DFT results

1. Ba5Sr7 (C2/m): r2SCAN meta-GGA G 5.8 GPa, modulus of elasticity 14.6 GPa, Poisson's coefficient ν 0.26, density 3.03 g/cm3, bulk modulus (K) 10.0 GPa, universal anisotropy 3.7
2. Li4VN3 (Ibca): r2SCAN meta-GGA V 3d PDOS per atom integrated over occupied states 3.2, barycentre of the filled part of the V 3d band referenced to the valence band edge E_v -2.53 eV, N 2p PDOS per atom integrated over occupied states 4.5, barycentre of the filled part of the N 2p band referenced to the valence band edge E_v -1.80 eV
3. C12H20N6O2 (P-1): HSE06 hybrid DFT theoretical direct band gap 5.64 eV, theoretical energy gap including spin-orbit interaction 5.59 eV
4. C2H10GaN (C2/c): HSE06 hybrid DFT theoretical band gap E_g 6.43 eV
5. Ca2Ru7O18 (P-1): HSE06 hybrid DFT theoretical band gap E_g 1.16 eV
6. HfTiGe (P-62m): r2SCAN meta-GGA spectral width of the hyperbolic regime 0.00 eV, avg. Im ε_inter for λ from 800 to 2500 nm 33
7. LiBa2AlGe2 (Ibam): r2SCAN meta-GGA Ba 5d projected DOS at the Fermi level (states/eV per Ba atom) 0.079, Al 3p projected DOS at the Fermi level (states/eV per Al atom) 0.007, Ge 4s projected DOS at the Fermi level (states/eV per Ge atom) 0.001, Ge 4p projected DOS at the Fermi level (states/eV per Ge atom) 0.12
8. C14H8N2O6U (P-1): r²SCAN+rVV10 V_zz at the N nucleus -10.9 ×10²¹ V/m², EFG asymmetry (N) 0.39, absolute value of eQV_zz/h at the nitrogen nucleus 5.40 MHz, position of the highest-frequency peak in the nitrogen NQR spectrum 4.58 MHz, V_zz at the U nucleus 99.9 ×10²¹ V/m², EFG asymmetry (U) 0.06
9. Gd3NbO7 (P-1): r2SCAN meta-GGA effective mass m_n* for electrons 2° away from the c axis 0.94 m₀, electron effective mass at 7° from the normal to the ac plane 2.7 m₀
10. Na2CaHfH8 (I-4): r²SCAN shifted to the HSE06 gap n_∞ 1.84, ion-clamped dielectric constant 3.40, refractive index at a wavelength of 589 nm 1.90, Δn(λ → ∞) 0.013, optical birefringence at 589 nm 0.004, Abbe number V_d 20
11. Sc5PdGa2 (I4/mcm): r2SCAN meta-GGA V/N 20.6 Å³ per atom
12. BaLa3Ru (Pmmm): r2SCAN meta-GGA Re(ε) at 633 nm -1.6, ε_2 at 633 nm 17
13. MnMoSe4 (P-6m2): r²SCAN+rVV10 average Bader charge of Mn 1.03 e, average Bader charge of Mo 1.08 e, average Bader charge of Se -0.53 e
14. NiF4 (C2/m): r²SCAN+U+rVV10 shifted to the HSE06 gap refractive index at 589 nm for light polarized at 31° to a 1.42, refractive index for 589 nm light polarised parallel to the b-axis 1.43, n at 589 nm along the indicatrix axis 23° from the crystallographic c axis 1.62
15. Ni2Ga3 (P-3m1): r2SCAN meta-GGA g(E_F) 0.26 per eV per atom
16. Na3MnSc2Se6 (C2/m): HSE06 hybrid DFT theoretical direct band gap 0.27 eV
17. RbCuF3 (I4/mcm): r2SCAN meta-GGA G 29.1 GPa, modulus of elasticity 73.2 GPa, Poisson's coefficient ν 0.26, density 4.82 g/cm3, bulk modulus (K) 46.5 GPa, universal anisotropy 0.58
18. FeSb2F8 (P-1): r²SCAN+U+rVV10 average QTAIM atomic volume of Fe 9.8 Å3, average QTAIM atomic volume of Sb 17.4 Å3, average QTAIM atomic volume of F 14.2 Å3
19. AgMnF4 (P2_1/c): r²SCAN+U average Bader charge of Ag 0.86 e, average Bader charge of Mn 2.03 e, average Bader charge of F -0.72 e
20. RbKAgF4 (Cmcm): r2SCAN meta-GGA V/N 18.4 Å³ per atom
21. Cu2GeS3 (copper germanium sulfide) (P31m): r2SCAN meta-GGA minimum germanium–sulfur bond distance d_min 2.20 Å, minimum copper–sulfur bond distance d_min 2.23 Å
22. Cd2SbAt (I-42d): r²SCAN+rVV10 VB1–VB2 splitting 0.00 eV
23. InMo3Te3 (P6_3/m): r²SCAN+rVV10 spectral reflectance R(λ) at 450 nm 50 %, spectral reflectance R(λ) at 550 nm 50 %, spectral reflectance R(λ) at 633 nm 49 %, spectral reflectance R(λ) at 650 nm 48 %
24. Y6PdSe3S2 (C2/m): r2SCAN meta-GGA elastic constant C44 70.3 GPa, elastic constant C55 37.3 GPa, elastic constant C66 34.4 GPa, elastic constant C15 15.8 GPa, elastic constant C25 -9.9 GPa, elastic constant C35 -7.3 GPa
25. Ti6PdGaN2 (Fm-3m): r2SCAN meta-GGA lightness in the CIE L*a*b* color space 81, CIELAB red-green coordinate a* -8, color parameter b* 11, C* (CIELAB color) 14
26. Y3Ni2IrIn3 (P-62m): r2SCAN meta-GGA enthalpy of formation -0.59 eV/atom
27. Ca2Au3Ge (Pmm2): r2SCAN meta-GGA density of states at the Fermi level with spin-orbit coupling 0.34 per eV per atom
28. Ba5P2O2 (Ima2): r²SCAN+rVV10 shifted to the HSE06 gap theoretical offset of the absorption onset above the band gap 0.09 eV, direct absorption onset at α = 10 μm⁻¹ 2.34 eV, direct absorption coefficient at 589 nm 3.8 per μm, η_max of an ideal 0.5 μm thick solar cell (direct transitions only) 22.2 %
29. V5W4Al (P4/mmm): r2SCAN meta-GGA bare conduction-electron plasma energy E_p 3.83 eV, smallest eigenvalue of the unscreened plasma frequency tensor 1.79 eV, energy of the lowest-lying plasmon 23.23 eV, LSPR quality factor −ε′/ε″ (λ = 633 nm) 0.10, fraction of incident sunlight absorbed by an opaque specimen 37 %, visible light transmission (VLT) through a 10 nm film 19 %
30. Fe6GaGe (P-6m2): r2SCAN meta-GGA V/N 12.2 Å³ per atom
31. aragonite-type praseodymium borate: HSE06 hybrid DFT (remark: 4f levels left out) theoretical band gap E_g 6.34 eV
32. Ra2CrNbO6 (Fm-3m): r²SCAN+U average Bader charge of Ra 1.62 e, average Bader charge of Cr 1.89 e, average Bader charge of Nb 2.77 e, average Bader charge of O -1.32 e